Simulation summary

Compound, Symmetry, System, Theory, Formation energy per atom [eV atom⁻¹], expt.
Eu2Y2ON3, P4/mmm, -, DFT (r2SCAN), -1.99, -
rock-salt ZnS, Fm-3m, -, hybrid DFT (HSE06), -0.65, "ZnS (zincblende, F-43m): formation enthalpy -206 kJ/mol (298.15 K)"
SrCa5Sn3, P3m1, -, DFT (r2SCAN), -0.74, -
Cr2VWO8, C2/m, -, PBE+U, -2.32, -
Ir2BeSi, Fm-3m, -, DFT (r2SCAN), -0.69, -
Cr2NH, P63/mmc, -, DFT (r2SCAN), -0.33, -
LiFePO4, Cmcm, -, DFT (PBE), -1.92, "LiFePO4 (triphylite, Pnma): formation enthalpy -1616 kJ/mol (298 K)"
K2NbP2, Ibam, -, DFT (PBEsol), -0.48, -
KNaV2O6, C2/c, -, r2SCAN+U, -2.42, -
Li3SCl, P63mc, -, DFT (r2SCAN), -1.70, -
As4TeSe5, Cm, -, r2SCAN+rVV10, -0.08, -
Mn2Sb2O7, Fd-3m, -, r2SCAN+U, -1.80, -
MnReO4, P-1, -, r2SCAN+U, -1.92, -
CsLiAu2S2, Cccm, -, DFT (PBEsol), -0.72, -
CoF3, C2/c, -, DFT (r2SCAN), -2.16, "CoF3 (rhombic): formation enthalpy -811 kJ/mol, or -2.1 eV/atom"
Cs2PtPo2, Cmc21, spin polarization neglected, r2SCAN+rVV10, -0.76, -
KAg2VS4, P2, -, r2SCAN+rVV10, -0.76, -
RbAuSe2, P2/m, -, r2SCAN+rVV10, -0.64, -
Li3BaMg, Cm, -, DFT (PBEsol), -0.01, -
HfZrO2F4, C2, -, DFT (r2SCAN), -3.94, -
Na2TeBr6, P-31m, -, HSEsol, -0.98, -
(AsBr2Cl2)(BrCl2), P21212, -, r2SCAN+D4, -0.41, -
TbHTe, P-6m2, -, r2SCAN+rVV10, -1.40, -
Gd2LuGaO6, Cmc21, -, DFT (r2SCAN), -3.37, -
Ru2FeAl, Fm-3m, -, r2SCAN+rVV10, -0.38, -
LuRuGe, Pnma, -, DFT (r2SCAN), -0.76, -
Cs2Ba2Cr3F12, C2/m, -, DFT (PBE), -2.85, -
CdSiF6, R-3, -, r2SCAN+rVV10, -3.05, -
CuHgSeI, Pmma, -, HSE06+D3, -0.27, -
Fe4RhP, P-3m1, -, DFT (r2SCAN), -0.15, -
Ti4VN5, I4/mmm, no spin, DFT (r2SCAN), -1.78, -
KFe2O4, P-1, -, r2SCAN+U+rVV10, -1.59, -